Computed values

According to HSE, an added Mg atom (bonded to 3 O at 1.95 to 2.08 Å and 1 As at 2.50 Å; at the interface) at a Ga dangling bond (backed by two As and one O) with Mg in place of the Ga (charge 0; at the interface) in a stack of Al<sub>2</sub>O<sub>3</sub> on GaAs(001) with Ga termination (remark: one small model of the interface; includes a wider rearrangement of the stack; atoms move off their sites; the defect has rebonded away from its first site) has an intrinsic-atomic-orbital (IAO) charge of Mg (ground state) of 1.61 e.